Simulation summary

| Compound | Symmetry | System | Method | Remark | Result |
|---|---|---|---|---|---|
| Ba2MnTaO6 | I4/mmm | - | r²SCAN+U and HSE06 | - | static relative permittivity 29.1 |
| tetragonal Br5 Rb1 Sn2 | #140 | - | DFT-HSE06 | - | optical permittivity ε_opt 4.52; optical index n 2.13; birefringence magnitude 0.274; sub-bandgap reflectance 0.130; electronic dipole polarizability 32.9 Å³ per formula unit |
| tetragonal strontium trisulfide (SrS3) | #113 | - | DFT-r2SCAN | - | vib. free energy (50 K) 36 meV per atom; vib. free energy (100 K) 32 meV per atom; vib. free energy (200 K) 13 meV per atom; vib. free energy (298 K) -15 meV per atom; vib. free energy (600 K) -146 meV per atom; vib. free energy (1000 K) -377 meV per atom |
| triclinic C10H26IKN2O6 | #2 | hole carriers | HSE06 + spin-orbit coupling | The holes are so heavy that they may hop rather than move in bands, which the calculation assumes | Seebeck coefficient (1e+18 cm⁻³ doping, 900 K) 782 μV K⁻¹; Seebeck coefficient (1e+19 cm⁻³ doping, 900 K) 583 μV K⁻¹; Seebeck coefficient (1e+20 cm⁻³ doping, 900 K) 384 μV K⁻¹; Seebeck coefficient (1e+21 cm⁻³ doping, 900 K) 179 μV K⁻¹ |
| orthorhombic zinc germanium nitride | - | electrons as charge carriers | r²SCAN + spin-orbit coupling | - | Seebeck coefficient (1e+18 cm⁻³ doping, 300 K) -288 μV K⁻¹; Seebeck coefficient (1e+19 cm⁻³ doping, 300 K) -117 μV K⁻¹; Seebeck coefficient (1e+20 cm⁻³ doping, 300 K) -31 μV K⁻¹ |
| Co2O3 | Pbca | at 600 K | r²SCAN+U | - | intragranular κ_lat along the a axis (grain size 100 nm) 17 W/(m K); grain-interior phonon thermal conductivity parallel to b at 100 nm grain size 17 W/(m K); κL along c in a single 100 nm grain 12 W/(m K) |
| phenakite-type lithium selenate | - | - | DFT-r2SCAN | - | r.m.s. amplitude of thermal vibration of Li along the c-axis at T = 298 K 0.116 angstrom; rms vibrational amplitude of lithium in a direction perpendicular to c at 298 K 0.127 angstrom; r.m.s. amplitude of thermal vibration of Se along the c-axis at T = 298 K 0.085 angstrom; rms vibrational amplitude of selenium in a direction perpendicular to c at 298 K 0.096 angstrom; r.m.s. amplitude of thermal vibration of O along the c-axis at T = 298 K 0.111 angstrom; rms vibrational amplitude of oxygen in a direction perpendicular to c at 298 K 0.125 angstrom |
| tetragonal ordered In0.5Ga0.5N | #122 | - | r²SCAN + spin-orbit coupling | The undoped crystal's own electrons and holes change the coefficient by 10 μV/K or more up to 10¹⁹ per cm³ at 900 K, and the second set's often at heavier doping and lower temperature too. Those values hang on the gap, and on giving electrons and holes the same relaxation time. r2SCAN usually makes a gap too narrow. HSE06 gives these bands a gap of 1.50 eV | carrier concentration n = p in the undoped material at 600 K 1.2e+16 cm^-3; carrier concentration n = p in the undoped material at 900 K 3e+17 cm^-3 |